crystal	symmetry	case	theory	remark	magnetic moment [μ_B/atom]	lab value
TiFe3O6	R3	+2% biaxial strain in the (0001) plane	PBE	-	0.40	-
Sn<sub>2</sub>Au<sub>3</sub>Co<sub>3</sub>	P-6m2	-	PBEsol	-	0.40	-
MoNb<sub>3</sub>S<sub>8</sub>	P-6m2	-	PBE+D3(BJ)	-	0.00	-
Ni<sub>3</sub>PtCo<sub>3</sub>Fe	P4mm	uniaxial [001] strain of +2%	BLYP	-	1.26	-
Sc2MnRh5C2	P4/mbm	-	PBE	-	0.44	-
RhCo2	P-3m1	-	WC	-	1.14	-
BaTiO2	R3m	-	PBE	-	0.26	-
iron phosphorus trisulfide	C2/m	-2.4% equibiaxial strain in (001)	HSE06	not the ground state	0.00	-
CoNi3	R-3m	-1.5% uniaxial strain along [0001], other dimensions held	WC	-	0.85	unstrained Co0.25Ni0.75 (alloy, Fm-3m): saturation moment per atom 0.89 μB
VFeBa<sub>2</sub>O<sub>6</sub>	P4/mmm	-	LDA	-	0.34	-
Ni<sub>5</sub>Co<sub>6</sub>Rh	P3m1	-	r²SCAN	-	1.29	-
RuCo<sub>2</sub>Si	Fm-3m	-	LAK	-	1.37	-